According to ωB97M-V with measured sublimation enthalpies and rev-vdW-DF2's formation energy of the solid, the reaction NbI5(g) + Si2Cl6(g) + 11/2 H2(g) → NbSi2(s) + 6 HCl(g) + 5 HI(g) (remark: this method missed its lab check) has a reaction enthalpy at 298 K of 4.30 eV.
At the rev-vdW-DF2 level, O3(ads) on clean Ru(0001) (coverage 0.99 per nm², reacted: split into 3 × O (on Ru), 2 O-O bonds opened) (remark: the same calculation in r2SCAN+rVV10 missed its lab check) shows a reactive adsorption energy from the gas (negative if exothermic) of -9.99 eV.
According to DFT (r2SCAN), an O atom (bonded to 2 Ga and 2 Zn; to 2 Ga and 1 Zn without the defect; 2.77 Å from the defect) at interstitial H (charge -1; as a hydroxyl; nearest metals Ga at 2.4 Å, Zn at 2.4 Å, Ga at 2.7 Å, Ga at 2.8 Å and Ga at 2.8 Å) in a-GaZnO (Ga:Zn = 1:1) (remark: not checked against measurements; a learned potential made the glass; metals trap two of the electrons, and in HSE06 such forms are almost never as stable as charge +1; includes a lasting rearrangement of the glass; without the cell's charged background, about 0.2 eV higher per unit of positive charge; with the core hole its sign may differ) has an initial-state O 1s binding-energy shift (relative to its element's mean in the defect-free film) of 0.17 eV and an initial-state O 1s binding-energy shift (relative to the same atom without the defect) of 0.07 eV.
At the RPBE-D3//r²SCAN+rVV10 level, B2H6 on dehydrated amorphous SiO2 with strained, exposed Si and 1.4 free OH/nm² (undissociated, 0.69 molecules/nm²) (remark: the same calculation in r2SCAN+rVV10 missed its lab check; one small patch, and a learned potential made the glass; the surface is metastable, as it has a lower form) shows an adsorption energy (negative if bound) of -0.40 eV.